First-principles data

Calculations on orthorhombic Lu2Mo3O12 with r²SCAN yield an elastic shear modulus of 19 GPa and a Young's modulus (Y) of 48 GPa.
Calculations on Ta2Ge (space group No. 62) with r²SCAN yield an elastic shear modulus of 108 GPa and a Young's modulus (Y) of 277 GPa.
Calculations on Eu4Sb2O (space group I4/mmm) with r²SCAN yield an elastic shear modulus of 31 GPa and a Young's modulus (Y) of 77 GPa.
With r²SCAN, we obtain for MnPdAs (space group No. 189) an elastic shear modulus of 19 GPa and a Young's modulus (Y) of 54 GPa.
Calculations on ZrSnF6 (space group No. 13) with r²SCAN+rVV10 yield an elastic shear modulus of 27 GPa and a Young's modulus (Y) of 69 GPa.
With r²SCAN, we obtain for CaRh3Ge2 (space group No. 191) an elastic shear modulus of 81 GPa and a Young's modulus (Y) of 206 GPa.
Calculations on NdBiO4 (space group C2/c) with r²SCAN yield an elastic shear modulus of 54 GPa and a Young's modulus (Y) of 143 GPa.
Calculations on Fe2NiB (space group No. 62) with r²SCAN yield an elastic shear modulus of 89 GPa and a Young's modulus (Y) of 233 GPa.
Calculations on beta-GaO(OH) with r²SCAN yield an elastic shear modulus of 101 GPa and a Young's modulus (Y) of 249 GPa.
With r²SCAN, we obtain for La2NiAl6Si4 (space group R-3m) an elastic shear modulus of 53 GPa and a Young's modulus (Y) of 131 GPa.
With r²SCAN+rVV10, we obtain for LiTaWO6 (space group No. 146) an elastic shear modulus of 63 GPa and a Young's modulus (Y) of 156 GPa.
With r²SCAN, we obtain for Sr3Cu2O6 (space group I4/mmm) an elastic shear modulus of 61 GPa and a Young's modulus (Y) of 156 GPa.
With r²SCAN+rVV10, we obtain for matlockite-type BaClF an elastic shear modulus of 22 GPa and a Young's modulus (Y) of 57 GPa.
With r²SCAN+U, we obtain for Sc7V9O24 (space group No. 1) an elastic shear modulus of 84 GPa and a Young's modulus (Y) of 222 GPa.
Calculations on YSBr (space group No. 59) with r²SCAN+D4 yield an elastic shear modulus of 16 GPa and a Young's modulus (Y) of 39 GPa.
With r²SCAN, we obtain for Ba2AgO3 (space group No. 71) an elastic shear modulus of 40 GPa and a Young's modulus (Y) of 103 GPa.